Calculated properties

When Hf<sub>10</sub>Ta<sub>2</sub>Be<sub>4</sub>HgSi<sub>8</sub>Te<sub>4</sub> (C2/m) is calculated with r²SCAN, the formation energy is -0.73 eV/atom.